| compound | symmetry | case | method | remark | result |
|---|---|---|---|---|---|
| α-aluminium oxide | R-3c, no. 167 | nearest-neighbor Cu<sub>i</sub>–N<sub>O</sub> pair, charge +2, spin 1, about C1 symmetry, nucleus: Cu with 5 O at 1.93 to 2.01 Å, 1 N at 1.94 Å and 2 Al at 2.26 to 2.28 Å, part of the defect and with the most spin | hybrid DFT (HSE06) | - | site spin magnetisation (Voronoi-cell integration) 0.903 electrons; spin-up minus spin-down s occupation in the atom's PAW sphere -0.007 electrons; p-orbital spin population in the atom's PAW sphere -0.004 electrons; d-projected spin magnetization within the atom's PAW sphere 0.910 electrons |
| diamond-cubic germanium | - | point defect Hg<sub>Ge</sub>, at the measured lattice, charge 0, spin 1, about C3v symmetry, nucleus: Hg with 4 Ge at 2.50 to 2.57 Å, part of the defect and with the most spin | r2SCAN on HSE06 geometries | the ground state is unsure; probably depends on the cell's size; sensitive to the k-mesh | site spin magnetisation (Voronoi-cell integration) 0.171 electrons |